DFT results

crystal	space group	case	method	remark	result
RuCu₃Al₆	P3m1	-	HSE	-	near-Fermi-level density of states (DOS, window half-width ≈ 0.2 eV) 0.168 states/eV per atom
Zr₂Pt₇	C2/m	-	GGA-PBEsol	-	near-Fermi-level density of states (DOS, window half-width ≈ 0.2 eV) 0.627 states/eV per atom
PtZn₇	Fm3̄m	-	GGA-PBEsol	-	near-Fermi-level density of states (DOS, window half-width ≈ 0.2 eV) 0.228 states/eV per atom
Sr₂Rh₂Fe	Immm	-	GGA-PBEsol	not the ground state	near-Fermi-level density of states (DOS, window half-width ≈ 0.2 eV) 0.897 states/eV per atom; spin polarization near E_F -34.17 %; max. atomic spin moment m_s 2.768 μB
Sc2ZrAs3	I4/mmm	on the lattice of Sc2TiAs3	DFT-LDA	-	near-Fermi-level density of states (DOS, window half-width ≈ 0.2 eV) 0.290 states/eV per atom
V₃NbAl₂N₂	P3m1	-	GGA-PBEsol	-	near-Fermi-level density of states (DOS, window half-width ≈ 0.2 eV) 0.606 states/eV per atom
Ti₅Mo	P3̄m1	-	GGA-PBEsol	-	near-Fermi-level density of states (DOS, window half-width ≈ 0.2 eV) 1.816 states/eV per atom
AgNi₃In	P1̄	-	GGA-PBEsol	doubtful	near-Fermi-level density of states (DOS, window half-width ≈ 0.2 eV) 1.010 states/eV per atom
V₂Ru₃Ir₃	R3̄m	-	HSE12s	doubtful: the k-mesh, or the interpolation on it, may be too coarse	near-Fermi-level density of states (DOS, window half-width ≈ 0.2 eV) 0.675 states/eV per atom
Mo₃Cr₂	P4/mmm	uniaxial strain ∥ [001]: -1.2%	GGA-PBEsol	-	near-Fermi-level density of states (DOS, window half-width ≈ 0.2 eV) 0.636 states/eV per atom; ΔE vs. the undeformed cell 2.479 meV/atom; stress along the uniaxial loading direction (positive for tension) -4.763 GPa
Pb2RuBiO6	Fm-3m	on the lattice of Ba2RuBiO6	GGA-PBEsol	-	near-Fermi-level density of states (DOS, window half-width ≈ 0.2 eV) 0.217 states/eV per atom; spin polarization near E_F 49.48 %; max. atomic spin moment m_s 1.882 μB
TiTaRu2Ga4	P4mm	on the lattice of TiTaRu2Al4	r²SCAN-L	-	near-Fermi-level density of states (DOS, window half-width ≈ 0.2 eV) 0.673 states/eV per atom